Formula	Space group	Method	Calculated smallest valence-to-conduction band gap at the same k-point [eV]
SrFI	P63/mmc	GLLB-SC	6.398